| compound | symmetry | case | functional | result | experiment |
|---|---|---|---|---|---|
| CrNi$_3$ | No. 166 | - | PBE | lattice constant a 2.491 Å; lattice constant c 24.60 Å; density 8.599 g/cm³; mean distance to the nearest neighbour 2.491 Å | - |
| MnS | No. 194 | -1.2% axial strain in the [0001] direction | PBE | lattice constant a 3.554 Å; lattice constant c 5.860 Å; density 4.508 g/cm³; mean distance to the nearest neighbour 2.521 Å; shortest distance from Mn to its first shell of neighbours 2.521 Å; longest distance from Mn to its first shell of neighbours 2.521 Å | unstrained MnS (alabandite, Fm-3m): density = 4.054 g/cm³ |
| PtAgCuAl | Pmmm | at 6 GPa | PBEsol | lattice constant a 3.541 Å; lattice constant b 3.836 Å; lattice constant c 4.042 Å; density 11.90 g/cm³; mean distance to the nearest neighbour 2.610 Å; shortest distance from Cu to its first shell of neighbours 2.610 Å | - |
| NbWCo$_6$ | No. 187 | - | PBEsol | lattice constant a 5.064 Å; lattice constant c 4.062 Å; density 11.60 g/cm³; mean distance to the nearest neighbour 2.451 Å | - |